Computed values

At the DFT-PBEsol level, Co substituting for Ta in A15 Ta3Au [Pm-3n] (1 in 24) shows a substitution energy E_sub of 0.30 eV.